DFT results

| Compound | System | Method | Remark | Energy barrier [eV] | Backward barrier from the adsorbed products [eV] | Overall kinetic barrier for reaction and desorption (largest cumulative climb between any state and a later one) [eV] |
|---|---|---|---|---|---|---|
| H-covered Si(001)-2×1, with one Sn atom just under the site | reaction H* + H* → H2(g) (recombinative desorption) at neighbouring atoms of two dimers in one row (Si-H and Si-H), 2.36 nm² cell | HSE06-D3(BJ)//r²SCAN+rVV10 | r2SCAN+rVV10 missed its lab check on barriers | 2.28 | 0.00 | 2.34 |